DFT results

formula  symmetry  system  theory  volume [Å^3/atom]
LiRuSi2O6  R3  -  SOGGA  8
CdGa4Sb4S  R3m, No. 160  uniaxial [11-20] strain of +0.8%  WC  28
NbMo5N3  P3m1, No. 156  -  r²SCAN  12
TiPtS2Se2  P-3m1, No. 164  -0.75% isotropic strain within the (11-20) plane  r2SCAN+rVV10  21
Sn2MoS2Se4  P3m1, No. 156  -  vdW-DF2  26
W6PtRh  P4/mmm, No. 123  at a pressure of 3 GPa  MACE-MPA-0 (machine-learned potential)  15
Cu3Sc3SiSe8  P-4  -  PET-MAD-S 1.6 (machine-learned potential)  25
CCrMo  P3m1  -  PET-OMat-S (machine-learned potential)  11
SnCd3STe3  P3m1, No. 156  -0.8% isotropic strain within the (11-20) plane  SevenNet-0 (machine-learned potential)  35
Zr4BN3  Pm-3m, No. 221  at a pressure of 2 GPa  PBEsol  12
Pb4Zn3Se7  R3m, No. 160  -  PBEsol  24
Ca3NbN3  Cmcm, No. 63  -  PET-OMat-S (machine-learned potential)  17